DFT results

Compound & Space group & System & Method & Remark & Result \\
\hline
Mo3MnSe8 & R-3m & on the lattice of Cr3MnSe8 & hybrid DFT (HSE06) & doubtful & maximum site-projected spin moment 3.882 μ_B \\
K2HgSiTe4 & I-42m & - & DFT (PBEsol) & doubtful & static dielectric constant 12.8 \\